Simulation summary

We ran DFT (r2SCAN) on Ge-substituted cubic BN (F-43m) ([Ge] = 5.3×10²¹ cm⁻³, 6.25% of N sites) (periodic array of neutral dopants, at the undoped r2SCAN lattice, a competing form, site symmetry 3m) (remark: not checked against measurements) and found that its energy relative to the preferred configuration with -43m site symmetry is 0.00 eV, its average bond length around Ge is 1.835 Å, its min. NN distance of Ge is 1.810 Å, its d_max(Ge–NN) is 1.909 Å, its off-centre displacement of germanium is 0.04 Å and its total magnetization per dopant atom is 1 μB.